Calculations on SrCaFe(PO4)2 (P-1) with r2SCAN+U yield a 3d orbital population per Fe atom (occupied states) of 6.2, an occupied Fe 3d band center relative to the valence band maximum of -3.34 eV, a 3p orbital population per P atom (occupied states) of 1.0, an occupied P 3p band center relative to the valence band maximum of -6.42 eV, a 2p orbital population per O atom (occupied states) of 5.1 and an occupied O 2p band center relative to the valence band maximum of -4.16 eV.

With r2SCAN+rVV10, we obtain for RbTlCuBr6 (P1) an effective mass of holes at 8° to the b-axis of 4.7 m₀, a hole effective mass at 18° from the a* axis of 17 m₀ and a valence-band hole effective mass at an angle of 18° to c of 36 m₀.

With hybrid DFT (HSE06), we obtain for La₂AgRbBr₈ (P2/m, monoclinic) a theoretical minimum vertical gap between the valence and conduction bands of 3.82 eV and a theoretical E_g^SOC of 3.79 eV.

Calculations on AuCuYSi₂ (I-4m2, tetragonal) with DFT (r2SCAN) yield a mean atomic volume of 17.0 A^3/atom.

With DFT (r2SCAN), we obtain for Zn₂GeSe₄ (I-4, tetragonal) an occupied Se 4p band center relative to the valence band maximum of -2.43 eV.

Calculations on Al₇Au₂Y₃ (Cmmm, orthorhombic) with DFT (r2SCAN) yield an average interband contribution to Im(ε) in the 800–2500 nm range of 34.

Calculations on Ca₂Al₃O₈H₃ (Cmce, orthorhombic) with DFT (r2SCAN) yield a first-neighbor distance r(O–H) of 0.96 Å, a first-neighbor distance r(Al–O) of 1.74 Å and a first-neighbor distance r(Ca–O) of 2.29 Å.

Calculations on AlY₆S₄ (Cmcm, orthorhombic) with hybrid DFT (HSE06) yield a theoretical band gap of 0.00 eV.

Calculations on Al₅Cu₂Mg (Immm, orthorhombic) with DFT (r2SCAN) yield an intraband plasma frequency of 6.56 eV, a square root of the mean-square Fermi velocity of 10.1 ×10⁵ m/s, a ρ·λ of 12.3 ×10⁻¹⁶ Ω m², a minimum unscreened plasma frequency of 5.80 eV, a maximum plasma frequency of 7.33 eV and a product of bulk resistivity and mean free path (ρ_0λ) along the optimal axis of 9.95 ×10⁻¹⁶ Ω m².

With DFT (r2SCAN), we obtain for Cu₄Hf₃Si₄ (Immm, orthorhombic) a real part of the relative permittivity at 633 nm of 12 and a dielectric loss factor ε″ at 633 nm wavelength of 19.

With DFT (r2SCAN), we obtain for MgBe2P2 (P-3m1) a Bader partial charge averaged over Mg sites of 1.68 e, a Bader partial charge averaged over Be sites of 1.62 e and a Bader partial charge averaged over P sites of -2.47 e.

Calculations on Nb2Mn3Sn (P63/mmc) with DFT (r2SCAN) yield a shortest Mn–Mn bond length of 2.41 Å, a first-neighbor distance r(Mn–Sn) of 2.65 Å and a first-neighbor distance r(Nb–Sn) of 3.01 Å.

With DFT (r2SCAN), we obtain for PdCa₂F₆ (Cmce, orthorhombic) a Ca-site V_zz of -1.12 ×10²¹ V/m², an EFG asymmetry (Ca) of 0.65, a modulus of the calcium nuclear quadrupole coupling e²Qq/h of 1.11 MHz and a maximum calcium nuclear quadrupole resonance (NQR) frequency of 0.227 MHz.

Calculations on AlPdY₂ (P4/mmm, tetragonal) with DFT (r2SCAN) yield a real part of the relative permittivity at 633 nm of -0.70 and a dielectric loss factor ε″ at 633 nm wavelength of 14.

With r2SCAN+rVV10, we obtain for AsSeI (P21/c) a first-neighbor distance r(As–Se) of 2.42 Å and a first-neighbor distance r(As–I) of 2.73 Å.

With DFT (r2SCAN), we obtain for Cu₂Pd₅Th (I4/mmm, tetragonal) a 6d orbital population per Th atom (occupied states) of 2.7, an occupied Th 6d band centre relative to E_F of -3.77 eV, a 5f orbital population per Th atom (occupied states) of 0.7, an occupied Th 5f band centre relative to E_F of -3.08 eV, a 4d orbital population per Pd atom (occupied states) of 9.3 and an occupied Pd 4d band centre relative to E_F of -3.45 eV.

Calculations on WTaBa₂O₆ (Fm-3m, cubic) with r2SCAN+U yield an E_form of -3.02 eV/atom.

With r2SCAN+rVV10, we obtain for CrSbS₄ (C2/m, monoclinic) a hole effective mass at 5° from the a* axis of 0.47 m₀, a hole effective mass along b of 2.8 m₀ and a valence-band hole effective mass at an angle of 5° to c of 4.5 m₀.

Calculations on NiEr₂As₂ (P6₃/mmc, hexagonal) with DFT (r2SCAN) (remark: metallic, and in good metals electrons carry most of the heat) yield a bulk/shear modulus ratio of 1.91, a longitudinal sound velocity v_L of 4.46 km/s, a sound velocity v_T (shear mode) of 2.48 km/s, a mean acoustic wave velocity of 2.76 km/s, a θ_D of 303 K and a minimum phonon thermal conductivity of 0.71 W/(m K).

Calculations on Zn₂Pt₉Zr (P4/mmm, tetragonal) with DFT (r2SCAN) yield a mean atomic volume of 15.3 A^3/atom.

Calculations on Pd₃MgCa₂Ge₄ (P-4m2, tetragonal) with DFT (r2SCAN) yield a 4d orbital population per Pd atom (occupied states) of 9.3, an occupied Pd 4d band centre relative to E_F of -3.56 eV, a 4s orbital population per Ge atom (occupied states) of 1.6, an occupied Ge 4s band centre relative to E_F of -8.56 eV, a 4p orbital population per Ge atom (occupied states) of 3.2 and an occupied Ge 4p band centre relative to E_F of -2.81 eV.

Calculations on AcNaSe₂ (R-3m, rhombohedral) with r2SCAN+rVV10 yield a Bader partial charge averaged over Na sites of 0.86 e, a Bader partial charge averaged over Ac sites of 1.99 e and a Bader partial charge averaged over Se sites of -1.43 e.

With r2SCAN+rVV10, we obtain for Ac₃GeSe₂ (Immm, orthorhombic) a mean atomic volume of 32.6 A^3/atom.

Calculations on Ga₈Pd₂Ir (C2/m, monoclinic) with DFT (r2SCAN) yield a color coordinate L* of 81, a color coordinate a* of 1, a yellowness (b*) of 3 and a metric chroma C*_ab of 3.

With DFT (r2SCAN), we obtain for Sr4AgGa3 (Pmm2) an absorptive part of the interband relative permittivity at 0.5 eV of 59, an absorptive part of the interband relative permittivity at 0.75 eV of 31, an absorptive part of the interband relative permittivity at 1 eV of 19, an absorptive part of the interband relative permittivity at 1.25 eV of 18, an absorptive part of the interband relative permittivity at 1.5 eV of 16 and an absorptive part of the interband relative permittivity at 2 eV of 9.7.

Calculations on ZrOSe (P4/nmm) with hybrid DFT (HSE06) yield a theoretical band gap of 1.36 eV.

With r2SCAN+U, we obtain for Ni5O4(AsO4)2 (C2) an electron effective mass m* along a direction tilted 17° from the reciprocal axis a* of 2.0 m₀, an effective electron mass in the b direction of 5.5 m₀ and an effective electron mass at 17° to the c direction of 6.7 m₀.

Calculations on half-Heusler BiPdY (F-43m, cubic) with DFT (r2SCAN) yield an energy above the hull (EAH) of 0.0 meV atom⁻¹, an energy of cohesion of 4.55 eV/atom, a ρ of 8.98 g/cm^3 and a heat of formation with spin-orbit effects included of -1.012 eV/atom.

With DFT (r2SCAN), we obtain for Pd₆La₂As (C2/m, monoclinic) a La 5d PDOS at E_F (states/eV/La atom) of 0.48, a La 4f PDOS at E_F (states/eV/La atom) of 0.074, a Pd 4d PDOS at E_F (states/eV/Pd atom) of 0.53, an As 4s PDOS at E_F (states/eV/As atom) of 0.033 and an As 4p PDOS at E_F (states/eV/As atom) of 1.13.

Calculations on LiSi₂As₃ (Cc, monoclinic) with DFT (r2SCAN) yield a Bader volume averaged over Li sites of 3.5 Å^3, a Bader volume averaged over Si sites of 14.2 Å^3 and a Bader volume averaged over As sites of 32.1 Å^3.

Calculations on C₁₂H₈Br₂S (Pc, monoclinic) with r2SCAN+rVV10 yield a 2p orbital population per C atom (occupied states) of 3.1, a 1s orbital population per H atom (occupied states) of 0.7, an occupied H 1s band center relative to the valence band maximum of -6.34 eV, a 3p orbital population per S atom (occupied states) of 3.8, an occupied S 3p band center relative to the valence band maximum of -4.54 eV and a 4p orbital population per Br atom (occupied states) of 5.0.

Calculations on Ge₈Se₇S (P-1, triclinic) with r2SCAN+rVV10 yield a S-site V_zz of -6.70 ×10²¹ V/m², an EFG asymmetry (S) of 0.03, a modulus of the sulfur nuclear quadrupole coupling e²Qq/h of 11.2 MHz and a maximum sulfur nuclear quadrupole resonance (NQR) frequency of 5.62 MHz.